Simulation summary

With r2SCAN, we obtain for Ga3Ir4TiLa2 (P-4m2, no. 115) an average interband ε₂ between 800 and 2500 nm of 34.

With r2SCAN, we obtain for MgPdGa5 (P4/mmm) an average interband ε₂ between 800 and 2500 nm of 63.